Computed values

* regular silicon-silicon bond near the interface of SiO₂ with (110) silicon (structural model 2), 1.9 Å into the Si from interface 2, at a site bonded to 1 O + 3 Si, Fermi level at the VBM of Si: HISS (remark: one site in one model; not checked against measurements) formation energy of the 0 charge state from the as-built neutral site 0.00 eV
* regular Si atom (as a self-trapping site) near the interface of monoclinic HfO2(001) on amorphous SiO2, 0.6 Å into the amorphous SiO2 from interface 1, at a site bonded to 4 O, Fermi level at the VBM of monoclinic HfO2: HISS (remark: one site in one model; the carrier is trapped on other atoms nearby; not checked against measurements) formation energy of the +2 charge state from the as-built neutral site -3.27 eV, formation energy of the +1 charge state from the as-built neutral site -1.38 eV, formation energy of the -1 charge state from the as-built neutral site 6.42 eV